Simulation summary

| Crystal | Space group | System | Functional | Electronic DOS in a window of about ±0.4 eV centered on the Fermi energy [states/eV per atom] | Spin polarization near the Fermi level [%] | net spin magnetisation per cell [μB] | Maximum site-projected spin moment [μB] |
|---|---|---|---|---|---|---|---|
| Mn₃Sn | P6₃/mmc | Lu substituting for Sn (Lu_{Sn}), 1 of 6 replaced | mTASK | 0.583 | -41.27 | 62.94 | 3.557 |